DFT results

| crystal | case | method | remark | result |
|---|---|---|---|---|
| B-doped Cu(111) (one substitutional dopant, site 4.1 Å below the surface) | - | BEEF-vdW on rescaled rev-vdW-DF2 geometries | the same calculation in rev-vdW-DF2 missed its lab check on pure metals | E_subst for B replacing Cu, with μ(B) = E(BH₃, gas) − (3/2)E(H₂, gas) and μ(Cu) = E(solid Cu) per atom 1.03 eV |
| B in place of one Si atom in the top plane of the Si-terminated hexagonal MoSi2(10-11) surface | B relaxes off the site | BEEF-vdW on rescaled rev-vdW-DF2 geometries | the same calculation in rev-vdW-DF2 missed its lab check on pure metals; metastable, as a structure with a displaced host atom lies lower | E_subst for B replacing Si, with μ(B) = E(BH₃, gas) − (3/2)E(H₂, gas) and μ(Si) = E(solid Si) per atom 0.21 eV; E_seg (vs. equivalent site 4.5 Å deep, negative when this site is preferred) -0.35 eV |